First-principles data

bare Mo(110) versus amorphous TiO2 with 4.1 OH per nm², initial uptake of bis(acetylacetonato)dioxomolybdenum with no inhibitor, precursor at 10 Pa by transition-state theory on rev-vdW-DF2//r2SCAN+rVV10 (no better than guessing on published processes) (remark: this method missed its lab check on sticking probabilities; first steps on ideal surfaces, not a film's selectivity; one patch of a glass that a learned potential made; this approach missed its lab check on selectivity; uptake on Mo(110) may be too high) → log10 of the uptake rate on Mo(110) over that on TiO2 (150 °C) 0.6, log10 of the uptake rate on Mo(110) over that on TiO2 (250 °C) 1.9, log10 of the uptake rate on Mo(110) over that on TiO2 (350 °C) 2.8